DFT results

| compound | space group | case | method | remark | result |
|---|---|---|---|---|---|
| wurtzite CdSe | P6$_3$mc | uniaxially strained by -2.25% along [11-20], zero transverse strain | bond-order (force field) | - | energy relative to the unstrained cell 3.937 meV/atom; uniaxial stress, positive in tension -2.168 GPa |
| zinc-blende BeSe | F-43m | +1% biaxial strain in the (001) plane, other dimensions held | PET-OMat-S (machine-learned potential) | - | energy relative to the unstrained cell 1.791 meV/atom; mean in-plane stress, positive in tension 1.642 GPa |
| Cu3Au-type Pt$_3$Sn | - | (001) plane strained biaxially by -2% | PET-OMat-S (machine-learned potential) | - | energy relative to the unstrained cell 10.27 meV/atom; mean in-plane stress, positive in tension -5.345 GPa |
| In3AsS3 | Cm | +4.5% uniaxial strain along [001] | AM05 | - | energy relative to the unstrained cell 7.800 meV/atom; uniaxial stress, positive in tension 1.953 GPa |
| monoclinic AlBN$_2$ | Pm | (100) plane strained biaxially by +0.75% | DFT (LDA) | - | energy relative to the unstrained cell 0.901 meV/atom; mean in-plane stress, positive in tension 2.288 GPa |
| alpha-Sn | Fd-3m | +0.5% biaxial strain in the (110) plane | GFN1-xTB (tight binding) | - | energy relative to the unstrained cell 0.562 meV/atom; mean in-plane stress, positive in tension 0.484 GPa |
| CaSnO3 | R-3 | +2% biaxial strain in the (0001) plane | PET-OMAD-S (machine-learned potential) | - | energy relative to the unstrained cell 9.142 meV/atom; mean in-plane stress, positive in tension 5.576 GPa |
| orthorhombic La$_2$Y$_2$O$_4$TeSe | Amm2 | (001) biaxial strain, ε$_∥$ = +2%, ε$_⊥$ = 0 | DFT-PBEsol | - | energy relative to the unstrained cell 10.07 meV/atom; mean in-plane stress, positive in tension 3.982 GPa |
| In3GaAl2N6 | P3m1 | +1.2% biaxial strain in the (0001) plane | PET-OMAD-S (machine-learned potential) | - | energy relative to the unstrained cell 3.463 meV/atom; mean in-plane stress, positive in tension 3.462 GPa |
| monoclinic Pb$_3$SnS$_4$ | C2/m | (001) plane strained biaxially by -1.5% | DFT (r2SCAN) | - | energy relative to the unstrained cell 4.191 meV/atom; mean in-plane stress, positive in tension -1.720 GPa |
| Bi2S3 | R-3c | +0.8% uniaxial strain along [0001] | rSCAN | - | energy relative to the unstrained cell 0.152 meV/atom; uniaxial stress, positive in tension 0.238 GPa |
| monoclinic ZnAsS$_3$ | C2/m | (001) biaxial strain, ε$_∥$ = +1.5%, ε$_⊥$ = 0 | rVV10 | - | energy relative to the unstrained cell 3.975 meV/atom; mean in-plane stress, positive in tension 1.903 GPa |
| cubic NaRa$_2$O$_6$Br | Fm-3m | (001) plane strained biaxially by -1% | LAK | - | energy relative to the unstrained cell 1.560 meV/atom; mean in-plane stress, positive in tension -1.415 GPa |
| hexagonal NiO$_2$ | P6$_3$mc | (0001) biaxial strain, ε$_∥$ = +1.5%, ε$_⊥$ = 0 | rVV10 | doubtful: it relaxed to a cell whose proportions differ from the given one's by over 8% | energy relative to the unstrained cell 5.774 meV/atom; mean in-plane stress, positive in tension 5.959 GPa |
| orthorhombic Ga$_2$SeTe$_2$ | Imm2 | (001) plane strained biaxially by +1% | DFT-PBEsol | - | energy relative to the unstrained cell 1.166 meV/atom; mean in-plane stress, positive in tension 0.633 GPa |
| orthorhombic GeTe$_2$ | Pbcn | [100]–[001] shear strain: +6.75% | vdW-DF3-opt2 | - | energy relative to the unstrained cell 9.185 meV/atom; shear stress 1.441 GPa |
| hexagonal YTeH | P-6m2 | uniaxially strained by -2.4% along [0001] | SevenNet-0+D3(BJ) (machine-learned potential) | - | energy relative to the unstrained cell 4.272 meV/atom; uniaxial stress, positive in tension -3.030 GPa |
| orthorhombic Li$_2$SnO$_3$ | Cmmm | uniaxially strained by +1.2% along [100] | DFT (LDA) | - | energy relative to the unstrained cell 1.157 meV/atom; uniaxial stress, positive in tension 2.937 GPa |
| tetragonal Mg$_2$CuAlSe$_4$ | I-42m | (100) plane strained biaxially by -1.5% | AM05 | - | energy relative to the unstrained cell 2.054 meV/atom; mean in-plane stress, positive in tension -0.909 GPa |
| CuAu-ordered GaAlN$_2$ | P-4m2 | [100]–[001] shear strain: +1.12% | MACE-MPA-0 (machine-learned potential) | - | energy relative to the unstrained cell 0.683 meV/atom; shear stress 1.755 GPa |
| monoclinic KLa$_2$NbO$_6$ | C2/m | (001) biaxial strain, ε$_∥$ = +2%, ε$_⊥$ = 0 | DFT-PBEsol | - | energy relative to the unstrained cell 8.922 meV/atom; mean in-plane stress, positive in tension 4.354 GPa |
| wurtzite BP | P63mc | +2.25% biaxial strain in the (11-20) plane, other dimensions held | PET-OMAD-S (machine-learned potential) | - | energy relative to the unstrained cell 14.98 meV/atom; mean in-plane stress, positive in tension 8.806 GPa |
| monoclinic IO$_2$F | Cc | (010) biaxial strain, ε$_∥$ = +3%, ε$_⊥$ = 0 | PBEsol+D3(BJ) | doubtful: this method may have relaxed the cell to another structure than the given one | energy relative to the unstrained cell 9.291 meV/atom; mean in-plane stress, positive in tension 3.217 GPa |
| α′-Ag$_3$In | - | uniaxially strained by -0.5% along [111] | PET-OMAD-S (machine-learned potential) | - | energy relative to the unstrained cell 0.127 meV/atom; uniaxial stress, positive in tension -0.426 GPa |
| In2PAs | P3m1 | +1.2% biaxial strain in the (0001) plane | DFT (r2SCAN) | - | energy relative to the unstrained cell 3.225 meV/atom; mean in-plane stress, positive in tension 1.559 GPa |
| trigonal In$_2$Ga$_2$As$_3$Sb | P3m1 | uniaxially strained by +1.6% along [1-100] | GFN1-xTB (tight binding) | - | energy relative to the unstrained cell 0.851 meV/atom; uniaxial stress, positive in tension 0.765 GPa |
| HfTiSn2C4 | P3m1 | -2% biaxial strain in the (11-20) plane | DFT-PBEsol | - | energy relative to the unstrained cell 9.706 meV/atom; mean in-plane stress, positive in tension -5.036 GPa |
| monoclinic Zr$_2$PbGeS$_6$Se$_2$ | Cm | (100) plane strained biaxially by -0.5% | rVV10 | - | energy relative to the unstrained cell 0.285 meV/atom; mean in-plane stress, positive in tension -0.370 GPa |
| β-HfMo2O8 | C2/c | +3% uniaxial strain along [100] | DFT-PBEsol | - | energy relative to the unstrained cell 3.196 meV/atom; uniaxial stress, positive in tension 2.702 GPa |
| ilmenite-type LiNbO$_3$ | R-3 | (11-20) plane strained biaxially by +2% | DFT (r2SCAN) | - | energy relative to the unstrained cell 4.132 meV/atom; mean in-plane stress, positive in tension 2.854 GPa |
| MgWS4 | P2/c | -1.5% biaxial strain in the (100) plane | PET-MAD-S 1.6 (machine-learned potential) | - | energy relative to the unstrained cell 3.414 meV/atom; mean in-plane stress, positive in tension -1.878 GPa |
| monoclinic MoW$_3$O$_{12}$ | Pm | (001) plane strained biaxially by -0.8% | DFT-PBEsol | - | energy relative to the unstrained cell 1.719 meV/atom; mean in-plane stress, positive in tension -2.488 GPa |